Calculated properties

Ca3 S1 Te2 (No. 164) / AM05 / calculated energy band gap: 1.37 eV
Ba1 F1 Na1 S1 (No. 129) / DFT-HSE06 / calculated energy band gap: 4.34 eV
Al1 Ga1 N3 Sc1 (No. 107), +4.5% biaxial (110) strain at constant perpendicular cell length / DFT-r2SCAN / calculated energy band gap: 1.33 eV
Sc5Al2N7 (R-3m) / DFT-HSE06 / calculated energy band gap: 1.32 eV